DFT results

| compound | symmetry | case | theory | calculated energy gap [eV] |
|---|---|---|---|---|
| Ti2MoPt | P4/mmm, #123 | - | DFT-PBEsol | 0.00 |
| scandium tantalate (ScTaO4) | Pnc2, #30 | - | BEEF-vdW | 3.68 |
| ScInN2 | P3m1, #156 | - | hybrid DFT (HSE06) | 2.18 |
| MgBeSn2As4 | I-4 | (100) surface, 5.8 Å film | r2SCAN+D3(BJ) | 0.59 |
| Ag2CdGeTe3S | P1 | - | hybrid DFT (HSE06) | 1.07 |
| BeCdSnSiP4 | I-4, #82 | - | DFT (LDA) | 0.78 |
| Cs2Mg2Zn6As3P3 | C2, #5 | - | hybrid DFT (HSE06) | 1.17 |
| La3NiSi3 | Imm2 | - | EV93 | 0.00 |
| InGa2N2As | Imm2, #44 | (1 0 0)-oriented surface, film thickness 6.9 Å | MS-B86bl | 0.00 |
| PtPb2 | I4/mcm, #140 | (1 0 0)-oriented surface, film thickness 13.9 Å | AM05 | 0.00 |
| ScZrS | P4/nmm, #129 | (1 0 0)-oriented surface, film thickness 9.0 Å | hybrid DFT (HSE06) | 0.00 |
| PrZnSbO | P4/nmm, #129 | - | HISS | 1.16 |
| MgPtPdAl | F-43m, #216 | - | hybrid DFT (HSE06) | 0.00 |
| Zr4ZnIn | C2/m, #12 | - | hybrid DFT (HSE06) | 0.00 |
| K2PdS2 | Immm, #71 | - | HISS | 2.76 |
| SnPbGe3Si | Cm | - | DFT (LDA) | 0.00 |